Computed values

GaAlO3 (Cm) / PBE / first-shell ⟨d⟩ at the Ga site: 1.950 Å